gaseous Ti(NH2)(NMe2), name: amido(dimethylamido)titanium; r²SCAN-D4//ωB97X-D3(BJ) (remark: not checked against measurements; a structure keeps a stray imaginary mode); vertical IP: 6.10 eV; first adiabatic ionization energy: 6.05 eV; EA_v: 0.16 eV; adiabatic EA: 0.21 eV
F-decorated N dangling bond at an Si–N–Si site close to the Si4O5N2-on-Si(001) interface, distance from interface 2 into the amorphous Si4O5N2: 4.5 Å; HISS (remark: one site in one model; the site was built around H, so may be tight; a lower structure may be missing; not checked against measurements); E(products) − E(reactants) for passivation by atom exchange with molecular F2, with εF at silicon midgap: -1.36 eV; ΔE_pass (from HF, 1/2 H2 released, EF at Si midgap, negative if exothermic): 1.68 eV
a-In–Ga–Zn–O with cation ratio In:Ga:Zn = 2:3:1, Ga atom (bonded to 5 O; to 4 O without the defect; 3.64 Å from the defect) at an O vacancy holding one H (charge +1; as H on metal; the missing O was bonded to 1 In, 2 Ga and 1 Zn; nearest metals Ga at 2.0 Å, Ga at 2.2 Å, Zn at 2.2 Å, In at 2.6 Å and Ga at 2.9 Å); r2SCAN meta-GGA (remark: such values missed their lab check; a learned potential made the glass; includes a lasting rearrangement of the glass); ⁷¹Ga quadrupolar coupling constant C_Q: 17.7 MHz; asymmetry ηQ of the quadrupole coupling tensor: 0.13
the gas-phase dissociative ionization e⁻ + GeCl3(NiPr2) → GeCl3 + NiPr2⁺ (rearranged) + 2 e⁻; r²SCAN-D4//ωB97X-D3(BJ) (remark: not checked against measurements); thermochemical onset at 0 K: 7.94 eV
bare Cu(111), reaction Ru(EtCp)2 → C14H17Ru* + H* (by C-H scission; Ru(EtCp)2 = bis(ethylcyclopentadienyl)ruthenium) at a full inhibitor layer of benzenethiol (bound by PhSH → C6H5S* + ½ H2; 5.4 per nm²), less one molecule per cell,, 1.48 nm² cell, gas at 10 Pa; transition-state theory on r²SCAN+rVV10 (remark: not checked against measurements; an unconfirmed saddle; assumes that the H is carried off; the inhibitors move aside, over an unknown barrier; with estimated vibrations); log₁₀ of the net reaction rate per surface site (s⁻¹) at 150 °C, side reactions ignored: -24.1; log₁₀ of the net reaction rate per surface site (s⁻¹) at 250 °C, side reactions ignored: -19.6; log₁₀ of the net reaction rate per surface site (s⁻¹) at 350 °C, side reactions ignored: -16.5
the aqueous cleavage of the Si-H bond of SiH(SiH3)2-H (a cluster model of silicon) by HF, 3 further explicit waters, etchant at 1 mol/L, associative path; LC-ωPBE-D3(BJ)/SMD//B3LYP-D4 (remark: this method missed its lab check); free energy of the pre-reaction complex with respect to the isolated reactants at 25 °C: 28.2 kJ mol⁻¹; free energy of TS1 with respect to the isolated reactants at 25 °C (Si–F formation with 2 H transfers): 89.0 kJ mol⁻¹; Gibbs free energy change for forming the intermediate adduct from the separated reactants at 25 °C: 89.3 kJ mol⁻¹; Gibbs free energy of the product complex relative to the separated reactants at 25 °C: -24.6 kJ mol⁻¹
cubic RuSi (Pm-3m, no. 221), Si self-interstitial; r²SCAN + transition-state theory with r²SCAN vibrations (remark: this method missed its lab check on diffusion in compounds; a lower path may exist); log10 of the defect diffusion coefficient in cm²/s at 300 °C: -3.7
[MoCl3(OH)(H2O)2]⁻(aq), quartet state, octahedral geometry; ωB97M-V/SMD//B3LYP-D4 with 12 explicit outer waters; summed IAO partial charge of the outer waters: -0.06 e
F-terminated α-Al2O3(0001) (10.2 F/nm²), reaction Al(acac)* + F* + Sn(acac)2(g) → Al(acac)2* + SnF(acac)(g) at a top Al atom (originally bonded to 3 F and 3 O), after surface restructuring, in a cell of 1.37 nm²; RPBE//r²SCAN+rVV10 (remark: not checked against measurements; crowded by its periodic images; the starting site has a lower form; the surface has many rebuilt forms, and lower ones may exist); energy of reaction for ligand uptake: 0.10 eV
tetragonal Ru2Al3 (I4/mmm, no. 139), random distribution of aluminum vacancies, c = 3.0/100 per lattice site, or 5% relative to Al sites only, static ions, directional average; PBEsol + Kubo-Greenwood (remark: not checked against measurements); residual (zero-temperature) resistivity: 49.9 μΩ-cm; ρ_res/c (c = defect concentration): 17 μΩ cm per % of sites
F-terminated m-HfO2(-111) (18.3 F nm⁻²), surface Hf atom (bonded to 4 F and O, and to C of the adsorbate; 0.2 Å below the adsorbate-free surface's top heavy atom) beside reacted InMe3 (split into C2H6In (on F) and CH3 (on Hf)), surface coverage 0.76 nm⁻²; HSE06 ΔSCF on r²SCAN+rVV10 geometries (remark: its lab check passed, but had no case like this; the surface is metastable, as it has a lower form; its calibration, in a metal, may not carry over; other products may be lower; less sure for a transition metal in a compound); binding energy Eb of the hafnium 4f7/2 level with respect to the vacuum level of the surface without adsorbates (calibrated to one measured line): 24.46 eV
Nd-doped wurtzite AlN with Nd on 8.33% of cation sites, stress-free, Al44Nd4N48 SQS supercell, one configuration; HSE06 hybrid DFT; ε⊥^S (static, E ⊥ c): 8.80; static dielectric constant along c at fixed strain: 10.57